Simulation summary

When Au<sub>2</sub>MnBa in P4/mmm, #123 (+1% biaxial strain in (110), no Poisson relaxation) is calculated with DFT (PBE), the calculated VBM–CBM gap is 0.00 eV.